We ran rev-vdW-DF2 on a 3-layer stack of WSe2 in AbA CaC AcA stacking (sites lettered from the bottom, anions in capitals) (remark: not checked against measurements; sensitive to the choice of valence shells) and found that its binding energy per interface between layers is 22.71 meV/Å².